Calculated properties

Compound & System & Theory & Theoretical band-gap energy [eV] \\
\hline
double perovskite MgLa$_2$TiO$_6$ & (010)-oriented surface, film thickness 5.7 Å & DFT (LDA) & 3.2 \\